Calculated properties

Q: What does r2SCAN meta-GGA give for tetragonal PtAu4 (I4/m)?
A: The bulk resistivity at room temperature is 2.8 μΩ cm.
Experimentally, Au0.8Pt0.2 (alloy, Fm-3m) has a resistivity of 25 μΩ cm (293 K).

Q: What does r2SCAN meta-GGA give for orthorhombic Ca3PdP2 (Pnma)?
A: The calculated E_gap is 0.37 eV.

Q: What does r2SCAN+rVV10 give for cubic Sr2Ir (Fm-3m)?
A: The calculated E_gap is 0.00 eV.

Task: estimate the HSE06 hybrid DFT result for monoclinic Cu3Ag3Sn4Si6P12 (C2).
Answer: calculated E_gap 0.50 eV

Q: What does r2SCAN0 give for K2HfO3 (Cmcm)?
A: The calculated E_gap is 6.15 eV.

Task: estimate the r2SCAN meta-GGA result for monoclinic RuVO4 (Pc).
Answer: signed distance to the hull of all other phases (positive above) -17 meV atom⁻¹ and density of states at the Fermi level 0.13 per eV per atom

Q: What does r2SCAN meta-GGA give for orthorhombic HfTiSnO6 (Pna21)?
A: The magnetic moment per atom is 0.00 μB per atom.

Task: estimate the r2SCAN meta-GGA result for tetragonal ErZr2TaRu4 (P4/mmm).
Answer: shear modulus 90 GPa and elastic modulus 233 GPa

Q: What does Boltzmann transport with scattering in proportion to the density of states (r2SCAN's bands fitted to HSE06's, with spin-orbit coupling) give for trigonal KHf2SbS6 (P-31m) (temperature: 600, bands: hse06, doping: 21)?
A: The thermoelectric power for 10²¹ electrons/cm³ at 600 K assuming a relaxation time inversely proportional to the density of states is -116 μV/K and the p-type Seebeck coefficient S (p = 10²¹ cm⁻³, T = 600 K, τ⁻¹ ∝ DOS) is 141 μV/K.

Q: What does r2SCAN meta-GGA give for Cu9Be5AuSi5S20 (I-4)?
A: The magnetic moment per atom is 0.00 μB per atom.

Q: What does r2SCAN+rVV10 give for BiRhSe (Pbca)?
A: The B0 is 116 GPa.

Task: estimate the HSE06, on the structure from r2SCAN+rVV10, of the electrons alone, at long wavelengths result for monoclinic Ge4SiS6 (Cc).
Answer: birefringence Δn calculated with HSE06 0.176 and refractive index from the HSE06 hybrid functional 2.657